* Nb₂NiSi₂ (space group Immm, orthorhombic): PBEsol bulk modulus B0 216 GPa
* ordered Cd₀.₃₇₅Hg₀.₁₂₅Mg₀.₅S₀.₂₅Se₀.₇₅ (space group Cm, monoclinic): PET-OMAD-S (machine-learned potential) bulk modulus B0 50 GPa
* Mg₆STeSe₄ (space group C2/m, monoclinic): PET-OMat-S (machine-learned potential) bulk modulus B0 58 GPa
* Ti₆AlPb (space group P3̄m1, trigonal): PBEsol bulk modulus B0 121 GPa
* CaB2C2 (space group I4/mcm): HSE06 bulk modulus B0 141 GPa
* Pt₂ZnGa₂ (space group P3̄m1, trigonal): HISS bulk modulus B0 158 GPa
* BaSrNiSbO6 (space group F-43m): PET-OMAD-S (machine-learned potential) bulk modulus B0 150 GPa
* CoAg2Cu2 (space group I4/mmm): EAM (force field) bulk modulus B0 119 GPa
* BaNbRhO₆ (space group P312, trigonal): SevenNet-0 (machine-learned potential) bulk modulus B0 75 GPa
* Zr2Pd2Au (space group Cmcm): PBEsol bulk modulus B0 156 GPa
* La₆SeSO₆ (space group R3, rhombohedral): SevenNet-0 (machine-learned potential) bulk modulus B0 57 GPa
* Nb₅S₄ (space group I4/m, tetragonal): PET-MAD-S 1.6 (machine-learned potential) bulk modulus B0 129 GPa
* Ba₂AgO₃ (space group Immm, orthorhombic): PBEsol bulk modulus B0 88 GPa
* FeRh4ZnSnPb (space group I-4m2): MACE-MPA-0 (machine-learned potential) bulk modulus B0 160 GPa
* Mn₆In₃GaAl₂ (space group Cm, monoclinic): MACE-MPA-0 (machine-learned potential) (remark: doubtful: it relaxed to a cell whose proportions differ from the given one's by over 8%) bulk modulus B0 94 GPa
* NiIrCu₁₂ (space group P1̄, triclinic): MACE-MPA-0 (machine-learned potential) bulk modulus B0 146 GPa
* Ta₅Ti₆NbAl₁₂ (space group I4/mmm, tetragonal): PET-OMAD-S (machine-learned potential) bulk modulus B0 130 GPa
* ordered MgS₀.₅Te₀.₅ (space group P3m1, trigonal): PBEsol bulk modulus B0 44 GPa
* CaMg₂CdSe₄ (space group I4/mmm, tetragonal): PET-MAD-S 1.6 (machine-learned potential) bulk modulus B0 63 GPa
* Sr₂Pd₂Ga (space group C2/c, monoclinic): PBEsol bulk modulus B0 58 GPa
* Li4Ba2SrCaBi4 (space group C2/m): LC-ωPBE bulk modulus B0 35 GPa
* Ge₈Sn₄SeSTe₁₀ (space group Cm, monoclinic): MACE-MPA-0 (machine-learned potential) bulk modulus B0 29 GPa
* ordered Hg₀.₂₅Mg₀.₁₂₅Cd₀.₆₂₅Te (space group Pm, monoclinic): PET-OMat-S (machine-learned potential) bulk modulus B0 34 GPa
* Pd6InSb (space group P-6m2): r2SCAN bulk modulus B0 163 GPa